AgHgInS<sub>3</sub> (space group #8) by HISS+SOC -> calculated band gap 1.35 eV
Lu<sub>3</sub>ScB<sub>8</sub> (space group #191), -1% biaxial strain in the (11-20) plane by DFT-PBEsol -> calculated band gap 0.00 eV